First-principles data

formula  symmetry  case  theory  remark  result
WCl5 on hydroxylated wurtzite ZnO(0001) (5.6 bridging OH/nm²)  -  coverage 0.92 per nm², reacted: WOCl5 (with O from the surface, on Zn)  RPBE-D3//r2SCAN+rVV10  not checked against measurements; the slab has an unscreened polarization field; other products may be lower  ΔE_ads, reactive, from the gas phase (exothermic < 0) -4.47 eV
unsupported 6-cation-layer Hf0.5Zr0.5O2 (-111) slab cleaved from the monoclinic P21/c phase  -  Hf and Zr in alternate planes, bare, doped with 1 Ta for Hf and 1 N for O per 44 Å² cell, dopants in the middle layers  one-shot HSE06 on r2SCAN+rVV10 orbitals and geometries  not checked against measurements; the k-mesh can miss a band edge  IE (higher-E_vac face) 7.57 eV; E_vac − E_VBM at the surface with the lower E_vac 7.41 eV; electron affinity (EA) at the higher-vacuum-level face 2.66 eV; electron affinity Eea of the termination with the lower vacuum energy 2.51 eV; calculated band gap (counting any surface states) 4.91 eV
H-covered InN(000-1) surface  -  reaction Mg(C5H5)2(g) + H* → MgC5H5* + C5H6(g) (exchange with a surface group; the molecule's C atom bonds to the surface group's H atom, and the rest of the molecule stays on the surface) at a surface N atom, H on 3 of every 4 surface atoms, 1.30 nm² slab cell  r2SCAN+rVV10  the saddle may be that of another motion  R(C-H) in the transition-state geometry, new bond 1.12 Å; TS bond length r(Mg–C), shortest of 5 bonds broken in the reaction 2.49 Å; length of the longest of 5 scissile Mg–C bonds in the TS geometry 4.22 Å; TS bond length of the N–H bond that is cleaved 2.08 Å; lower bound on the magnitude of the imaginary frequency at the transition state 60 cm-1
HfO2(-111) (monoclinic, clean surface)  -  F atom (bonded to Xe) of intact adsorbed XeF2, coverage 0.76 × 10¹⁴ cm⁻²  HSE06 ΔSCF on r2SCAN+rVV10 geometries  its lab check passed, but had no case like this; at best metastable, as a reacted form is lower; less sure, as electrons probably drifted into a level that the hole pulls down  F 1s core-level binding energy (CLBE, from the surface's pre-adsorption vacuum level, aligned to one measured peak) 690.78 eV
amorphous indium gallium zinc oxide with an atomic ratio of In:Ga:Zn = 2:1:3  -  In atom (with a share of the trapped electrons; neighbours O at 2.15, 2.19, 2.24 and 2.24 Å; nearest metal Ga at 2.66 Å; 4.97 Å from the defect) at interstitial H (charge -1; as a hydroxyl; nearest metals Zn at 2.4 Å, Ga at 2.4 Å, In at 2.6 Å, In at 2.8 Å and Zn at 3.0 Å)  HSE06 ΔSCF on r2SCAN geometries  not checked against measurements; a learned potential made the glass; metals trap two of the electrons, and in HSE06 such forms are almost never as stable as charge +1; without the cell's charged background, about 0.2 eV higher per unit of positive charge  XPS chemical shift ΔEb of the In 3d level relative to its mean in the defect-free film -0.35 eV
ordered Hf0.5Zr0.5O2  Pc  Ti_Hf–La_Zr complex, polar orthorhombic phase, Hf and Zr in alternate (001) planes, charge -2, spin 1/2, about C1 symmetry, nucleus: Ti with 7 O at 1.92 to 2.48 Å, part of the defect and with the most spin  hybrid DFT (HSE06)  transition-metal guests' couplings missed their lab check; much of the isotropic part may be the PAW potential's error; the orbital term is left out, and may be large  isotropic hyperfine parameter a for ⁴⁷Ti 46.9 MHz
amorphous In-Ga oxide (In:Ga = 3:1)  -  O atom (bonded to 2 In and 1 Ga; 3.07 Å from the defect) at interstitial H (charge -1; as H on metal; nearest metals Ga at 1.6 Å, Ga at 2.9 Å, In at 2.9 Å, In at 3.0 Å and Ga at 3.2 Å)  HSE06 on r2SCAN geometries  such values missed their lab check; a learned potential made the glass; usually not the lowest form at this charge  ¹⁷O quadrupole coupling constant (C_Q) 5.60 MHz
CoSi2  Fm-3m  point defect In_Si, Δμi ≤ 0 and vacancy E_f ≥ 0 as the only bounds on the rich limits, no limits from other compounds  DFT (r2SCAN)  not checked against measurements; may not be converged with the cell's size  solution energy of In under Co-rich conditions, relative to bulk In 1.54 eV; solution energy of In under Si-rich conditions, relative to bulk In 2.15 eV
(0001) face of beta-Si3N4 carrying 6.0 NH2 sites and 6.0 NH sites per nm²  -  band of the symmetric N-H stretch of NH2 bonded to Hf (the higher in wavenumber of 2 such; one mode per cell) at the reacting site after the step N-H* + N-Hf(NH2)3* → (N)2Hf(NH2)2* + NH3 (earlier: HfCl4 binds at N-H and loses Cl as HCl, then NH3 replaces the grafted group's Cl with NH2, releasing HCl (three times)), 1.5 nm² supercell  r2SCAN+rVV10  not checked against measurements; the product may have lower forms  out-of-plane IR intensity per cell 0.5 km/mol
quartz (O2Si)  P3_221  Ga_Si–Ga_Si complex, charge -1, spin 1/2, about C1 symmetry, nucleus: Si with 4 O at 1.58 to 1.63 Å, 3.62 Å from the atom with the most spin  DD-PBE0 on HSE06 geometries  the isotropic part lacks core polarization  isotropic part of the ²⁹Si hyperfine tensor 0.87 MHz; anisotropic ²⁹Si hyperfine constant b (A∥ = a + 2b) -0.31 MHz
Ir  Fm-3m  Mn-H pair (Mn on Ir's site and interstitial H), 108-site supercell, 3.28 Å apart, sharing 3 host neighbours, H beside 6 Ir  DFT (r2SCAN)  -  local magnetic moment on Mn 3.57 μ_B; local magnetic moment on H 0.00 μ_B
WF2(OH)4²⁻ ion in water solution  -  octahedral structure, 2S + 1 = 3  B3LYP-D4/C-PCM with no outer waters  -  O–H bond length of the H with the most positive partial charge 0.970 Å; ZPVE 141.4 kJ/mol; coordination number of W 6
diamond cubic Si  Fd-3m  Sb_Si–Bi_Si complex, M_tot = 1 μ_B at q = +1, M_tot = 0 μ_B at q = 0  DFT (r2SCAN)  it has rearranged away from the named sites; the pair isn't bound at some charges; one vibration describes it poorly; such values missed their lab check  SHR in charge state +1, from the geometry of charge state 0 45; energy of the effective phonon mode at charge +1, 1D configuration coordinate for the +1/0 transition 8 meV; energy of the effective phonon mode at charge 0, 1D configuration coordinate for the +1/0 transition 7 meV; emission FWHM at 0 K for hole capture in charge state 0 0.10 eV
(Sc, V)-codoped t-ZrO2 (P42/nmc) with dopants on 6.25% and 6.25% of cation sites, respectively  -  no applied stress, one SQS realization with cell contents Zr28Sc2V2O64  r2SCAN+rVV10  this method missed its lab check  energy relative to the polar orthorhombic Pca2_1 phase -19.8 meV per formula unit
amorphous HfAl2O5  -  reaction Hf-O + NH3 → Hf-NH2 + H-O of one molecule with one Hf-O bond, at one 1.96 Å bond picked for a low product, with the attacked Hf bonded to 6 O, and the leaving O to 2 Hf at an angle of 139° to the bond  PBE0-D3(BJ) on r2SCAN+rVV10 geometries  a learned potential made the glass  calculated HOMO–LUMO gap at Γ of the initial molecule-free cell 6.58 eV; calculated band gap Eg of the simulation cell (Γ point, pre-reactive complex) 6.05 eV; calculated cell bandgap at the Γ point after the reaction 6.68 eV
CH2CH* → C2H2* + H* on Rh(100)  -  -  harmonic transition-state theory on r2SCAN+rVV10//rev-vdW-DF2  the same calculation in rev-vdW-DF2 missed its lab check on barriers  log₁₀ of the forward rate constant kf (s⁻¹) at 200 °C 12.8; log₁₀ of the forward rate constant kf (s⁻¹) at 300 °C 12.9; log₁₀ of the forward rate constant kf (s⁻¹) at 400 °C 12.9; log10 of the reverse reaction rate per site in s⁻¹ at unit coverages and 300 °C 6.2
RuTi  Pm-3m  palladium diffusion by exchange with a vacancy, replacing titanium, with a titanium-site vacancy as its partner  DFT (r2SCAN)  not checked against measurements; an upper bound; activation energies built on it missed their lab check  3D migration barrier 2.56 eV; energy of the highest solute–vacancy exchange transition state above the lowest-energy solute–vacancy pair 2.46 eV
BN  F-43m  point defect B_i, charge +1, D2d symmetry, local vibrational mode: the highest of 2, mainly a stretch of B-B  DFT (r2SCAN)  -  kinetic energy distribution (KED) fraction for the B atom in the defect 0.48; fraction of the mode's kinetic energy on one B atom 1.42 Å from the defect B atom 0.48; angular deviation from ⟨100⟩ of the motion of the boron atom in the defect 4 deg
ordered Mg0.25Zn0.75Se  P-43m  point defect Nb_Zn, ordered phase of the alloy  r2SCAN with HSE06 band edges  -  lowest charge state that is stable 0.00 e
O vacancy plus H close to the interface between amorphous Al2O3 and β-phase Ga2O3(-201)  -  β-Ga2O3, 6.0 Å from interface 1  hybrid DFT (HSE06)  one site in one model; the passivant doesn't stay bonded at the defect; its depth differs with its charge  total spin moment in charge state +3 0.00 μ_B; shortest bond distance from the H atom, to a neighbouring O, charge state +3 0.977 Å; net atomic charge on the H atom from IAO population analysis, charge state +3 0.39 e
diffusion of the pair of substitutional W and a vacancy on Al sites in bulk L12 Al3Sc  -  -  DFT (r2SCAN)  not checked against measurements  activation energy for migration 2.34 eV
adsorbate-free Cu(111)  -  Mo atom (bonded to 4 N) of intact adsorbed Mo(NtBu)2(NMe2)2, coverage 0.67 × 10¹⁴ cm⁻²  r2SCAN ΔSCF on r2SCAN+rVV10 geometries  not checked against measurements; less sure for a transition metal in a compound  core-level Mo 3d5/2 binding-energy shift (relative to Mo bonded to 4 N in gaseous Mo(NtBu)2(NMe2)2, after adding the adsorbate-free surface's work function) -0.50 eV; initial-state part of the Mo 3d5/2 shift (relative to Mo bonded to 4 N in gaseous Mo(NtBu)2(NMe2)2, after adding the adsorbate-free surface's work function) 1.99 eV; final-state (screening) part of the Mo 3d5/2 shift (relative to Mo bonded to 4 N in gaseous Mo(NtBu)2(NMe2)2, after adding the adsorbate-free surface's work function) -2.49 eV
BPSG oxide with atomic ratios B/Si = 3/14 and P/Si = 2/14 (simulation cell Si28B6P4O75)  -  reaction P-O + HCl → P-Cl + H-O of one molecule with one P-O bond, one site chosen for a low-lying TS, bond length 1.56 Å, attacked P neighbors: 4 O, leaving O neighbors: 1 P + 1 Si, P–O–Si angle: 134°  r2SCAN+rVV10  not checked against measurements; the glass is a bond-switching model  energy of the pre-reaction complex relative to the gas-phase molecule and the bare glass 0.08 eV
the reaction Mo(HCl)(NH2)Cl4* → Mo(NH2)Cl4* + HCl* on Mo/N-terminated β-Mo2N(001)  -  -  optB88-vdW//rev-vdW-DF2  this method puts whole depositions too far uphill  reaction energy with each species adsorbed separately -2.24 eV